DFT results

compound & case & theory & remark & result \\
\hline
CH₃CC* → CH₃C* + C* on Rh(111) & - & harmonic transition-state theory on optB88-vdW//rev-vdW-DF2 & the same calculation in rev-vdW-DF2 missed its lab check on barriers & log10 of the forward rate coefficient in s⁻¹ at 200 °C 5.3; log10 of the forward rate coefficient in s⁻¹ at 300 °C 6.5; log10 of the forward rate coefficient in s⁻¹ at 400 °C 7.4; log10 of the backward rate constant in site⁻¹ s⁻¹ at 300 °C and unit coverages 1.7 \\
H on O's site in a stack of orthorhombic Hf0.5Zr0.5O2 between TiN(111) electrodes with 5.6 more O per nm² & 1.9 Å from the electrode's outer plane at interface 1, at a site bonded to 2 Hf + 3 Ti, 6.3×10¹³ per cm² & DFT-PBEsol & one site in one model; the oxide holds a little charge at the Fermi level; only its sign was checked against measurements & change in n-type Schottky barrier height, ΔSBH_n (positive with rising EWF) 0.08 eV \\